First-principles data

sudovikovite (PtSe₂) (uniaxial [11-20] strain of +1%) was studied in HSE12s+SOC, where its density of states within about 0.2 eV of the Fermi level equals 0.090 states/eV per atom.
Within SCAN, SbAl₃As₄ (P3m1, trigonal) is found to have a density of states within about 0.2 eV of the Fermi level of 0.184 states/eV per atom.
YCuP2 (I-4m2) was studied in HSE06 hybrid DFT, where its density of states within about 0.2 eV of the Fermi level equals 0.168 states/eV per atom and its mean Fermi velocity equals 6.050 10⁵ m/s.
IrIn₆ (P4/mmm, tetragonal) (under 4 GPa pressure) was studied in r2SCAN meta-GGA (remark: doubtful), where its density of states within about 0.2 eV of the Fermi level equals 0.441 states/eV per atom.